Computed values

Calculations on CHC(C)O* + O* → CC(C)O* + OH* on Ru(10$\bar{1}$5) with RPBE//rev-vdW-DF2 (remark: not checked against measurements) yield a reaction energy with each species adsorbed separately of 0.37 eV.
Calculations on the reaction MoOCl4 → MoOCl3* + Cl* at a full inhibitor layer of pyridine (bound by pyridine → C5H4N* + ½ H2; 4.6 per nm²) on bare Mo(110) (1.54 nm² cell) with optB88-vdW//r2SCAN+rVV10 (remark: not checked against measurements) yield a ΔE$_r$ for forming the adsorbed products from the non-interacting reactants of -2.22 eV.